DFT results

Compound, System, Method, Remark, log10 of the rate constant (s⁻¹) for reaction from the adsorbed state at 100 °C, log10 of the rate constant (s⁻¹) for reaction from the adsorbed state at 200 °C, log10 of the rate constant (s⁻¹) for reaction from the adsorbed state at 300 °C, log10 of the rate constant (s⁻¹) for reaction from the adsorbed state at 400 °C
α-cristobalite SiO2(101) surface with 4.9 single silanol groups/nm², "reaction O-AlMe2* + MeOH → O-AlMe(OMe)* + CH4 (co-reactant's ligand exchange; following O-H* + AlMe3 → O-AlMe2* + CH4; the grafted Al is bonded to one O and one OH of the surface), computational cell spanning 1.63 nm^2", transition-state theory on HSE06-D3(BJ)//r2SCAN+rVV10, r2SCAN+rVV10 missed its lab check on barriers, 1.9, 4.1, 5.5, 6.4